Simulation summary

Within DFT (r2SCAN), SbO(PO4) (C2/c) is found to have a clamped-ion permittivity ε_∞ computed with the r2SCAN functional of 3.05. Within DFT (r2SCAN), LiGeSbTe3 (P3m1) is found to have a clamped-ion permittivity ε_∞ computed with the r2SCAN functional of 24.27.